First-principles data

1. Mg2GeO4 [Fd-3m], +3.6% uniaxial strain along [001]: r2SCAN meta-GGA lowest optical phonon at the zone centre (negative if imaginary) 193.6 cm⁻¹, mean lattice thermal conductivity at 300 K 27.19 W/(m K), lattice thermal conductivity across the c axis at 300 K 28.46 W/(m K), lattice thermal conductivity along the c axis at 300 K 24.66 W/(m K), mean lattice thermal conductivity at 300 K with a single isotope of each element 28.18 W/(m K)
2. trigonal TaMoS3Te [P3m1, #156], +1% (0001) biaxial strain: rVV10 (remark: without LO-TO splitting) highest zone-center phonon frequency 408 cm⁻¹
3. orthorhombic ordered SnS0.6Se0.4 [Immm, #71]: DFT (PBEsol) lowest optical phonon at the zone centre (negative if imaginary) -41.02 cm⁻¹
4. orthorhombic Cu5As [Cmmm, #65]: r2SCAN meta-GGA formation energy 0.03 eV per atom
5. tetragonal HfZr2NiRu2 [I4mm, #107]: SevenNet-l3i5 (machine-learned potential) bulk modulus 174 GPa
6. Si2GeSn [R3m]: r2SCAN meta-GGA lattice constant a 4.074 Å, lattice constant c 20.14 Å, density 4.260 g/cm³, mean distance to the nearest neighbour 2.450 Å, shortest distance from Ge to its first shell of neighbours 2.391 Å, longest distance from Ge to its first shell of neighbours 2.562 Å
7. Mg3CdO4 [Cmmm]: SevenNet-0 (machine-learned potential) bulk modulus 148 GPa
8. trigonal In2Se [P-3m1, #164]: r2SCAN meta-GGA (remark: without LO-TO splitting) highest zone-center phonon frequency 119 cm⁻¹
9. orthorhombic InGa2Al2As5 [Imm2, #44]: DFT (PBEsol) (remark: doubtful) mean lattice thermal conductivity at 300 K 16.80 W/(m K), mean lattice thermal conductivity at 300 K with a single isotope of each element 16.90 W/(m K)
10. monoclinic Cu2CdGeSe3Te [Cm, #8], under uniaxial strain of -0.5% in the [010] direction: r2SCAN meta-GGA lattice constant a 8.327 Å, lattice constant b 8.256 Å, lattice constant c 6.992 Å, density 5.762 g/cm³, mean distance to the nearest neighbour 2.462 Å, shortest distance from Se to its first shell of neighbours 2.409 Å
11. trigonal CsAu3S2 [P-3m1, #164]: DFT (PBEsol) formation energy -0.45 eV per atom
12. CoPtAl2 [Pmc21]: DFT (PBEsol) lowest optical phonon at the zone centre (negative if imaginary) 65.44 cm⁻¹, electron-phonon coupling constant λ 0.313, electrons' mean free path at 300 K 7.035 nm
13. orthorhombic KRbCl2F2 [Cmcm, #63]: HSE06 hybrid DFT formation energy -1.86 eV per atom
14. KNbO2 [R3m]: PET-OMat-S (machine-learned potential) volume 13.2 Å³ per atom
15. orthorhombic In4BSb5 [Imm2, #44]: PET-OMAD-S (machine-learned potential) elastic Debye temperature 203.2 K
16. monoclinic Pb2O3 [P2_1/c, #14], under uniaxial strain of +3% in the [100] direction: DFT (PBEsol) (remark: doubtful) mean electronic relative permittivity 7.583, long-wavelength refractive index (mean over directions) 2.754
17. V2IrC [R3m], +1% uniaxial strain along [11-20], other dimensions held: HSE06 hybrid DFT density of states within about 0.2 eV of the Fermi level 0.247 states/eV per atom, mean Fermi velocity 4.982 10⁵ m/s, energy relative to the unstrained cell 1.936 meV/atom, uniaxial stress, positive in tension 5.465 GPa
18. rhombohedral ordered K0.2Na0.8Br [R-3m, #166]: r2SCAN meta-GGA volume 28.1 Å³ per atom
19. triclinic Co3Pt6Ni2Pd [P-1, #2]: HSE06 hybrid DFT computed band gap 0.00 eV
20. tetragonal RhPd [I4_1/amd, #141]: DFT (PBEsol) volume 14.0 Å³ per atom
21. BaTiAs2 [P63/mmc], +3.6% biaxial strain in the (0001) plane: r2SCAN meta-GGA strain normal to the (0001) plane -2.825 %
22. tetragonal CaLaSe2 [P4/mmm, #123]: MACE-MPA-0 (machine-learned potential) bulk modulus 55 GPa
23. hexagonal BaAu3Ga2 [P6/mmm, #191], in the BaPd3Ga2 lattice: r2SCAN meta-GGA resistivity times mean free path, ρλ (along c) 8.756 10⁻¹⁶ Ω m²
24. Mn3Rh [Pm-3m], +2.25% biaxial strain in the (001) plane, other dimensions held: r2SCAN meta-GGA net magnetic moment 2.27 μB per atom